zinc-blende SiGe (F-43m), vacancy of Si next to interstitial H, an ordered alloy, in its lowest form at each charge / HSE06 (remark: the spin is unsure; not checked against measurements) / formation energy change ΔE_form at the VBM for defect charge -1 and a -1.5% hydrostatic change in cell volume -61 meV / formation energy change ΔE_form at the VBM for defect charge -1 and a +1.5% hydrostatic change in cell volume 43 meV / formation energy shift for q = -1 at E_F = E_V under -2% in-plane biaxial strain on (001), energetically preferred orientation -290 meV / formation energy shift for q = -1 at E_F = E_V under +2% in-plane biaxial strain on (001), energetically preferred orientation -161 meV / E_form(ε = -1%) − E_form(ε = 0), uniaxial σ ∥ [110], q = -1, E_F = E_V, lowest-energy orientation -129 meV / E_form(ε = +1%) − E_form(ε = 0), uniaxial σ ∥ [110], q = -1, E_F = E_V, lowest-energy orientation -53 meV
Hf₅NiSb₃ (#193), structure optimized with r2SCAN / HSE06 + Boltzmann transport with a constant mean free path (remark: the same calculation in r2SCAN missed its lab check; the mean Hall coefficient's sign depends on the scattering that is assumed; so anisotropic that a polycrystal's value can lie far from the mean) / 295 K ordinary Hall coeff. (low field, B along a, − for electrons, + for holes) 3.69 ×10⁻¹⁰ m³/C / weak-field ordinary Hall constant at 295 K for a c-axis field (positive if hole-like) 3.59 ×10⁻¹⁰ m³/C / ordinary Hall coefficient R_0 in the weak-field limit at 295 K, averaged over directions (negative for electron-like carriers) 3.65 ×10⁻¹⁰ m³/C
InAl₇N₈ (#8), Feᵢ defect, ordered alloy, chemical potentials referenced to the elemental phases / rev-vdW-DF2 with HSE06 band edges (remark: a lower state may be missing; not checked against measurements) / formation energy for E_F in the middle of the band gap 4.78 eV / defect charge state q (E_F at midgap) 2 e
reaction Rh(MeCp)(chd)(g) + 9/4 (CH3)3CNH2(g) → Rh(s) + 75/8 C2H4(g) + 9/4 HCN(g), chd: 1,3-cyclohexadiene / ωB97M(2) with measured sublimation enthalpies (remark: the same calculation in ωB97M-V missed its lab check) / Δ_rH(298 K) 9.61 eV
amorphous In-Ga-Zn oxide (In:Ga:Zn = 2:1:2), O atom (neighbours Zn at 1.94 Å (which has 4 O), Ga at 1.96 Å (5 O), Zn at 2.03 Å (6 O), Zn at 2.07 Å (5 O)), defect-free, quenched sample 3, 1 eV broadening, energy scale calibrated to ZnO's measured peak / r2SCAN with a full core hole (remark: not checked against measurements; a learned potential made the glass) / peak absorption cross section at the oxygen K edge (1st peak out of 2) 1.31 Mb / O K-edge absorption cross section at the 2nd of 2 peaks 0.85 Mb
TaN (P-6m2), free-standing 0.72 nm thick (0001) film, 5 atomic layers, both faces Ta-terminated, with 6.7 N atoms/nm² adsorbed in an ordered layer on the top face / r²SCAN (remark: not checked against measurements; for the clean film: magnetic here, unlike the bulk, perhaps spuriously; for the clean film: not relaxed again in its lowest spin state) / energy of adsorption per nitrogen atom from 1/2 N₂, negative when bound, neglecting zero-point vibrations -2.60 eV
Si2N2O (Cmc21), Zn on Si's site, charge -1, spin 1/2, about C1 symmetry, nucleus: Si with 1 O at 1.62 Å and 3 N at 1.71 to 1.73 Å, 1.73 Å from the atom with the most spin, the higher in isotropic coupling's size of 2 such / HSE06 (remark: the isotropic part lacks core polarization) / ²⁹Si isotropic hf coupling (A_xx + A_yy + A_zz)/3 29.8 MHz / silicon-29 dipolar hyperfine coupling constant (A∥ − A_iso)/2 -0.45 MHz
gas-phase reaction TiH(OiPr)3 → Ti(OiPr)2 + iPrOH / ωB97M(2)//PBE0-D3(BJ) (remark: not checked against measurements; the saddle lies below the separated products; the program warned about an electronic state; the products need a change of spin) / ΔH^‡(298 K), single step 240.6 kJ mol⁻¹
SiO₂/Al₀.₂₅Ga₀.₇₅N stack with interfaces on the polar Al₀.₂₅Ga₀.₇₅N faces, N atom (bonded to 1 H at 1.02 Å and 3 Ga at 1.93 Å; 0.9 Å into the Al0.25Ga0.75N from the interface at the N face (000-1) of Al0.25Ga0.75N) in a stack / PBEsol ΔSCF on HSE06 geometries (remark: atoms' shifts narrowly missed their lab check; one small model of the interface) / N 1s binding energy shift relative to the average inside the Al₀.₂₅Ga₀.₇₅N layer 0.72 eV / initial-state contribution to the N 1s core-level shift relative to the mean line inside the Al₀.₂₅Ga₀.₇₅N 0.21 eV / final-state term of ΔE_B(N 1s) relative to the mean line in the Al₀.₂₅Ga₀.₇₅N interior 0.51 eV
gaseous Ni(EtCp)2, name: bis(ethylcyclopentadienyl)nickel / ωB97M-V//ωB97X-D3(BJ) / spin degeneracy of the electronic ground state 3
a-Al₂O₃ on a-InGaZn₄O₇, Al atom (bonded to 5 O at 1.74 to 2.09 Å; 5.4 Å into the amorphous Al2O3 from the interface) in a stack / HSE06 (remark: one small model of the interface) / ground-state intrinsic atomic orbital (IAO) charge on the aluminum atom 1.31 e
MgO(100) surface without adsorbates, recoil ejection of O from the surface, kick 25° from the outward normal at a random open azimuth to the O atom, which has 5 O-Mg bonds to the surface and is outermost, 1.41 nm² cell at 0 K, one trajectory after a recoil of 13.17 eV / r2SCAN molecular dynamics / out-of-plane kinetic energy of the oxygen atom at 43.91 fs 2.37 eV / out-of-plane kinetic energy of the oxygen atom at 54.09 fs 1.93 eV / out-of-plane kinetic energy of the oxygen atom at 64.94 fs 1.67 eV
gas-phase SiOCl₂ fragmenting into SiOCl and atomic chlorine / B2GP-PLYP-D3(BJ)//ωB97X-D3(BJ) (remark: not checked against measurements) / BDE at 0 K 4.25 eV
reaction Ni(EtCp)2(g) + 2 SiH4(g) → NiSi2(s) + 2 EtCpH(g) + 3 H2(g), EtCpH: 1-ethylcyclopentadiene / ωB97M(2) with measured sublimation enthalpies and rev-vdW-DF2's formation energy of the solid (remark: the same calculation in ωB97M-V missed its lab check) / Δ_rH(298 K) -1.22 eV
wurtzite AlN with Hf on 6.25% of the cation sites and compensating vacancies on 2.08% of the cation sites, (0001) film at -2% biaxial strain, one quasi-random Al44Hf3N48 cell, single domain / LDA (remark: not checked against measurements) / C11 389 GPa / C12 169 GPa / C13 119 GPa / C33 371 GPa / C44 94 GPa
amorphous InGaZnO4 (cooled at 3 K/ps), O atom (bonded to 2 Ga and 1 Zn; to 3 Ga and 1 Zn without the defect; 3.18 Å from the defect) at an O vacancy (charge +2; the missing O was bonded to 1 In and 2 Ga; nearest metals Ga at 2.2 Å, In at 2.5 Å, Ga at 2.7 Å, Ga at 3.2 Å and In at 3.7 Å) / HSE06 on r2SCAN geometries (remark: such values missed their lab check; a learned potential made the glass; includes a lasting rearrangement of the glass) / ¹⁷O C_Q -4.89 MHz